First-principles data

amorphous Ga2O3, Ga atom (neighbours O at 1.87, 1.90, 1.97, 2.02 and 2.07 Å; nearest metal Ga at 2.96 Å; 4.14 Å from the defect) at an O vacancy (charge +1; the missing O was bonded to 3 Ga; nearest metals Ga at 1.7 Å, Ga at 2.0 Å, Ga at 2.3 Å, Ga at 3.1 Å and Ga at 3.2 Å) by HSE06 on r2SCAN geometries (remark: not checked against measurements; a learned potential made the glass; this method's Ga and In couplings were 30 to 70% too small in two measured radicals; the isotropic part lacks core polarization; this form is never the stable one in HSE06) → isotropic average Tr(A)/3 of the ⁶⁹Ga hyperfine tensor 61.4 MHz, smallest-magnitude principal value of the ⁶⁹Ga hyperfine tensor 59.6 MHz, intermediate-magnitude principal component of the gallium-69 hyperfine interaction 59.7 MHz, largest-magnitude ⁶⁹Ga A-tensor principal component 65.1 MHz
orthorhombic Ni2Si (Pnma, No. 62), native Ni interstitial (Ni_i), (Ni-Ni)_Ni dumbbell interstitial, ~⟨010⟩ orientation by r2SCAN + dilute-defect thermodynamics with r2SCAN vibrations (remark: not checked against measurements) → log10 of the equilibrium defect site fraction (per lattice site) at 400 °C, on-stoichiometry -22.0, log10 ceq (per lattice site) at 400 °C, Ni-rich by 0.2 at.% -20.5, log10 ceq (per lattice site) at 400 °C, Si-rich by 0.2 at.% -26.3
the reaction CHOH* → COH* + H* on Si-terminated PtSi(011) (axes b < a < c) by RPBE//rev-vdW-DF2 → intrinsic activation energy of the surface step, from the adsorbed reactant 1.61 eV
O_S in a puckered GeS single layer without substrate by HSE06 (remark: a lower bound, as the guest's own compounds aren't counted; not checked against measurements) → formation energy of the neutral defect under Ge-rich conditions, with μ_O referenced to O2 gas -1.72 eV, formation energy of the neutral defect under S-rich conditions, with μ_O referenced to O2 gas -1.28 eV